{"formula": "monoclinic HfO2", "sg": "P21/c", "case": "Si on Hf's site next to W on Hf's site, charge -2, spin 1, about C1 symmetry, nucleus: O with 3 Hf at 2.07 to 2.12 Å, 3.84 Å from the atom with the most spin", "xc": "PBEsol on HSE06 geometries", "remark": "may be spin-contaminated", "isotropic ¹⁷O hyperfine coupling a [MHz]": 19.9, "axial ¹⁷O hyperfine coupling b (A∥ = a + 2b) [MHz]": 2.23, "quadrupole coupling eQVzz/h of ¹⁷O [MHz]": 0.74, "net spin on the atom (in its Voronoi cell) [electrons]": -0.048}
{"formula": "zirconium nitride ZrN", "sg": "Fm-3m, #225", "case": "sheared along [001] on (110), cell otherwise free to relax", "xc": "DFT-r2SCAN", "lowest phonon frequency (over a small supercell's wavevectors without the translations, negative if imaginary, at 24.5% shear strain) [THz]": 2.88}